Calculated properties

InSiCN [P3m1, No. 156]
functional: PBEsol
compression modulus: 173 GPa

Cu4PtIrMg2 [I4/mmm, No. 139]
functional: SevenNet-l3i5 (machine-learned potential)
compression modulus: 136 GPa

Ag4ScZr3 [I4mm, No. 107]
functional: MACE-MPA-0 (machine-learned potential)
compression modulus: 97 GPa

Al2MgSe3S [Cm, No. 8]
functional: PBEsol
compression modulus: 43 GPa

pyrite-type SiO2
functional: r2SCAN
compression modulus: 351 GPa
lab value: SiO2 (amorphous, vitreous silica): bulk modulus = 37.4 GPa (298 K)

Hg3Cd2S3Se2 [Imm2, No. 44]
functional: PBEsol
compression modulus: 57 GPa

In2Te5 [I4/m, No. 87]
functional: PBEsol
compression modulus: 20 GPa

BiNbLi2O6 [R-3, No. 148]
functional: SevenNet-0 (machine-learned potential)
compression modulus: 93 GPa

Sc2CdO4 [Fd-3m, No. 227]
functional: PBEsol
compression modulus: 153 GPa

Zn2SeTe [P3m1, No. 156]
functional: SG4
compression modulus: 56 GPa

Cu3Ag2Ge [R-3m, No. 166]
functional: PBEsol
compression modulus: 137 GPa

Zn2CdHgS3Se [Pm]
functional: PBEsol
compression modulus: 65 GPa